Computed values

Fe4Pt4Ni (I4/mmm, No. 139), (100) slab, 8.1 Å slab; DFT-PBEsol; E_surf 2.52 J m-2
Hf3Pd5 (P4/mmm, No. 123), (110) slab, 4.8 Å slab; DFT-r2SCAN; E_surf 1.64 J m-2
NiSi (P4/mmm), (101) surface, 10.1 Å film; DFT-PBEsol; E_surf 0.83 J m-2
Ni3Ti-type TiPt3, (0001) slab, 6.7 Å slab; MEAM (force field); E_surf 2.21 J m-2
9R Li, (0001) slab, 5.0 Å slab; BLYP (remark: doubtful: it includes the strain energy of another functional's geometry); E_surf 0.34 J m-2
LaPtPdIn (P-6m2, No. 187), (11-20) slab, 9.2 Å slab; r²SCAN+SOC (remark: doubtful: it includes the strain energy of another functional's geometry); E_surf 1.12 J m-2
Fr2KAlCl6 (Fm-3m), (110) surface, 15.0 Å film; PET-MAD-S 1.6 (machine-learned potential); E_surf 0.23 J m-2
Ca6O5F (C2/m, No. 12), (010) slab, 5.1 Å slab; DFT-PBEsol; E_surf 1.63 J m-2
YZrAs (P4/nmm, No. 129), (100) slab, 6.1 Å slab; PET-OMAD-S (machine-learned potential); E_surf 1.43 J m-2
CaFeCoC2 (I-4m2), (100) surface, 6.8 Å film; DFT-HSE06 (remark: doubtful: it includes the strain energy of another functional's geometry); E_surf 2.06 J m-2
Y3Cu (P4/mmm), (110) surface, 7.3 Å film; MACE-MPA-0 (machine-learned potential); E_surf 0.83 J m-2
Rh2NiAl (Fm-3m, No. 225), (110) slab, 10.4 Å slab; DFT-PBEsol; E_surf 2.22 J m-2